Computed values

N on O's site next to W on Hf's site in HfZrO4 (space group Pc) (polar orthorhombic phase, Hf and Zr in alternate (001) planes, charge -1, spin 1, on the O site with 2 Hf and 2 Zr at a mean 2.19 Å, about C1 symmetry, nucleus: Zr with 6 O at 2.11 to 2.33 Å and 1 N at 2.18 Å, 3.35 Å from the atom with the most spin) was studied in DD-PBE0 on HSE06 geometries (remark: hardly checked against measurements for such a metal; the isotropic part is numerically unsure by about 3 MHz; the isotropic part lacks core polarization), where its a_iso(⁹¹Zr) equals -8.26 MHz.
Within r2SCAN on HSE06 geometries, Ga on Zr's site next to a vacancy of O in monoclinic ZrO2 (space group P21/c) (charge +2, spin 1/2, on the O site with 3 Zr at a mean 2.09 Å, about C1 symmetry, nucleus: Zr with 7 O at 2.04 to 2.28 Å, 4.7 Å from the atom with the most spin) (remark: the isotropic part is numerically unsure by about 3 MHz; the isotropic part lacks core polarization; in a test radical the isotropic part was over 25% off the all-electron value) is found to have an a_iso(⁹¹Zr) of -3.50 MHz.